Simulation summary

HSEsol predicts that BaAgAs (P6_3/mmc) has a computed minimum direct band gap of 0.67 eV, a crystal density of 6.60 g/cc and an energy above the convex hull of competing phases of -100 meV atom⁻¹.
HSE gives NaBiF6 (R-3) a computed minimum direct band gap of 5.34 eV.
r²SCAN gives CrSeCl (P3m1) a computed minimum direct band gap of 1.99 eV.
HSE predicts that RbSbS2 (P-1) has a computed minimum direct band gap of 2.71 eV.
HSE gives CuBeP (F-43m) a computed minimum direct band gap of 2.31 eV.
r²SCAN+U+rVV10 gives Mn2O3 (P2_1/c) a computed minimum direct band gap of 1.61 eV. Experiment gives Mn2O3 (ζ, perovskite, P-1) a band gap of 0.45 eV (direct).
GGA-PBE predicts that Rb3TaSe4 (I-43m) has a computed minimum direct band gap of 2.12 eV.
HSE predicts that ZnGaAsTe (Cc) has a computed minimum direct band gap of 1.64 eV.